{"compound": "O vacancy with 2 added H atoms near the amorphous Al2O3/bixbyite In2O3(001) interface", "system": "a-Al2O3 side of interface 1, d = 1.2 Å", "method": "TASK", "remark": "one site in one model; shallow levels aren't counted; the passivant doesn't stay bonded at the defect; includes a wider rearrangement of the stack; its depth differs with its charge", "net charge of the most stable defect state at EF − EV = 0 in bixbyite In2O3 [e]": 4, "stable defect charge at EF − E_VBM = Eg in bixbyite In2O3 [e]": 2}